{"formula": "SrCa2Te3", "sg": "Immm", "xc": "r2SCAN+D3(BJ)", "average volume per atom [Å³/atom]": 33.5}
{"formula": "BaCaCuN", "sg": "Cmcm", "xc": "r2SCAN+D3(BJ)-ATM", "average volume per atom [Å³/atom]": 23.0}
{"formula": "Sn2Cu2NiSb2", "sg": "Cm, monoclinic", "xc": "DFT (PBEsol)", "average volume per atom [Å³/atom]": 19.6}
{"formula": "Cu2Au3", "sg": "Fmmm, orthorhombic", "xc": "HSE06 hybrid DFT", "average volume per atom [Å³/atom]": 15.4}
{"formula": "Ni2V2Ba2As3P", "sg": "C2, monoclinic", "xc": "r2SCAN meta-GGA", "average volume per atom [Å³/atom]": 20.8}
{"formula": "Tl2CdGeSe4", "sg": "I-42m", "xc": "HSE06 hybrid DFT", "average volume per atom [Å³/atom]": 28.3}
{"formula": "Sc3AlO", "sg": "Pmmm", "xc": "BEEF-vdW", "average volume per atom [Å³/atom]": 17.3}
{"formula": "PbCaBa", "sg": "P4/nmm, tetragonal", "xc": "MACE-MPA-0+D3(BJ) (machine-learned potential)", "average volume per atom [Å³/atom]": 38.3}
{"formula": "PdMo2V3", "sg": "P4/mmm, tetragonal", "xc": "DFT (PBEsol)", "average volume per atom [Å³/atom]": 14.1}
{"formula": "MnPdPtO6", "sg": "P312", "xc": "r2SCAN+rVV10", "average volume per atom [Å³/atom]": 11.1}
{"formula": "BiMg2KRbSb", "sg": "Imm2, orthorhombic", "xc": "mBEEF", "average volume per atom [Å³/atom]": 34.2}
{"formula": "Sn6Cu3Co", "sg": "P2_1/c, monoclinic", "xc": "PET-OMat-S (machine-learned potential)", "average volume per atom [Å³/atom]": 20.4}
{"formula": "Ru3NbTaTi", "sg": "P4mm, tetragonal", "xc": "PET-MAD-S 1.6 (machine-learned potential)", "average volume per atom [Å³/atom]": 15.5}
{"formula": "LaB2", "sg": "P6/mmm, hexagonal", "xc": "PET-OMat-S (machine-learned potential)", "average volume per atom [Å³/atom]": 13.7}
{"formula": "In3Te", "sg": "R-3m", "xc": "PET-MAD-S 1.6 (machine-learned potential)", "average volume per atom [Å³/atom]": 29.5}
{"formula": "Sc3Zr3MnSb2", "sg": "P-62m", "xc": "r2SCAN meta-GGA", "average volume per atom [Å³/atom]": 22.6}